{"compound": "trigonal TaNbN", "space_group": "P3m1", "system": "W replacing Ta, 1 in 9", "method": "GGA-PBEsol", "electronic DOS in a window of about ±0.4 eV centered on the Fermi energy [states/eV per atom]": 0.429}
{"compound": "trigonal Pt2CuAl6", "space_group": "P-3m1", "system": "neutral Al vacancy (next to 6 Al and 4 Pt), 36-atom cell", "method": "optB88-vdW", "electronic DOS in a window of about ±0.4 eV centered on the Fermi energy [states/eV per atom]": 0.356}
{"compound": "orthorhombic Hf2NbTi5Si8", "space_group": "Pmm2", "system": "Y replacing Hf (site 1 of 2), 1 in 4", "method": "r2SCAN+rVV10", "electronic DOS in a window of about ±0.4 eV centered on the Fermi energy [states/eV per atom]": 0.524}
{"compound": "Mg4P2Se", "space_group": "P4/mmm", "system": "Ag substituting for Mg (next to 2 P and 2 Se), 1 in 16", "method": "GGA-PBEsol", "electronic DOS in a window of about ±0.4 eV centered on the Fermi energy [states/eV per atom]": 0.405}
{"compound": "trigonal TiMoS2Se2", "space_group": "P3m1", "method": "GFN1-xTB (tight binding)", "remark": "doubtful: it relaxed to a cell whose proportions differ from the given one's by over 8%", "electronic DOS in a window of about ±0.4 eV centered on the Fermi energy [states/eV per atom]": 0.491}
{"compound": "trigonal copper gallium diselenide", "space_group": "P3m1", "system": "Al replacing Ga, 1 in 9", "method": "GGA-PBEsol", "electronic DOS in a window of about ±0.4 eV centered on the Fermi energy [states/eV per atom]": 0.206}
{"compound": "CsCl-type IrAl", "system": "neutral Ir vacancy, 32-atom cell", "method": "GGA-PBEsol", "remark": "doubtful", "electronic DOS in a window of about ±0.4 eV centered on the Fermi energy [states/eV per atom]": 0.208}
{"compound": "tetragonal cadmium oxide", "space_group": "P4_2/mmc", "method": "GGA-PBE", "electronic DOS in a window of about ±0.4 eV centered on the Fermi energy [states/eV per atom]": 0.110}